Simulation summary

According to DFT-PBE, Ge_Al (11-fold site) in Cu₂Al₃ (No. 164) ((0001)-oriented, in-plane biaxial strain of +1.6%, 1 of 27 sites doped) has a substitution energy E_sub of 0.73 eV.
According to DFT-PBEsol, a neutral Pb-on-Cd antisite in PbCdTe2 (R-3m) (28-atom cell) has an average outward movement of the atoms coordinating the defect site of 0.137 Å and a maximum host-atom displacement of 0.147 Å.
At the vdW-DF-C09 level, a neutral Se vacancy (site 5 of 7) in Mo4Se7Te (P3m1) (36-atom cell) (remark: doubtful) shows a net spin magnetisation per cell of 0.117 Bohr magnetons and a maximum atom-resolved spin moment of 0.035 Bohr magnetons.
At the DFT-PBE level, Ag₂Ni₃Sn₂ (001) (No. 12) (5.1-Å-thick slab) shows a surface energy γ of 1.04 J m⁻².
According to DFT-PBE, Ti_Mn× (site 2 of 2) in Ti₈Mn₄Be₃Os (No. 221) (32-atom simulation cell) (remark: doubtful) has a N(E) within ~0.4 eV of E_F of 0.793 states/eV per atom, a net spin magnetisation per cell of 3.61 Bohr magnetons and a maximum atom-resolved spin moment of 1.077 Bohr magnetons.
At the vdW-DF-cx level, P_O (site 1 of 3) in WIr₃O₈ (No. 65) (1-in-16 replacement) shows a substitution energy E_sub of 2.26 eV.
According to vdW-DF, a freestanding sheet of HfZrS₄ (No. 11) (1 ML) has an electron affinity χ of 5.24 eV.
At the AM05 level, the (10-10) surface of CrF3 (R-3c) (7.1 Å film) shows a net magnetic moment μ of 0.75 Bohr magnetons per atom.
According to DFT-PBEsol, NiFe (112̄0) (No. 187) (8.6-Å-thick slab) has an average nearest-neighbor distance of 2.420 Å, a slab thickness d between the centres of the outermost atoms of 7.361 Å and a min. internuclear distance of 2.404 Å.
According to DFT-PBE, Mg2SnSiN4 (I-4) (remark: without LO-TO splitting) has a maximum zone-center phonon frequency (no LO-TO splitting) of 749 1/cm.
At the DFT-r2SCAN level, ilmenite-type cobalt titanate (0001) (14.0-Å-thick slab) shows a surface energy γ of 0.95 J m⁻².
According to PBE+D3(BJ), the (100) surface of In3P2As (I-4m2) (8.5 Å film) (remark: doubtful: it includes the strain energy of another functional's geometry) has a surface energy γ of 0.73 J m⁻².
According to PBE+D3(BJ), copper(I) iodide (No. 156) has a hole effective mass m_h* harmonically averaged over directions of 0.624 m₀. When CuI (F-43m) is measured, the hole mass is 1.4 m_e (from emission band temperature shift, exciton-electron collision emission).
At the PET-OMAD-S (machine-learned potential) level, Ta₃Nb₃P₂N₄ (No. 1) shows a transverse wave speed c_T in a polycrystalline solid of 3.533 km s⁻¹ and an elastic-constant Debye temperature T_D of 505.9 K.
According to HSE06@PBE, Zn₂SSe (112̄0) (No. 156) (5.8-Å-thick slab) has a calculated direct gap E_g,dir of 3.612 eV.
At the HSEsol level, a (0001) slab of 4H diamond (carbon) (No. 194) (12.4 Å thick hydrogen-passivated film) shows an ionisation energy of 3.99 eV.